B4 MgSe | GW (G₀W₀@PBE) | calculated smallest direct gap 4.142 eV; vs measured: MgSe (zinc blende, F-43m): band gap = 4.05 eV (300 K)
Ti2VPtN [P4/mmm], -1.5% biaxial strain in the (110) plane | r²SCAN | density of states within about 0.2 eV of the Fermi level 0.549 states/eV per atom | energy relative to the unstrained cell 8.874 meV/atom | mean in-plane stress, positive in tension -7.347 GPa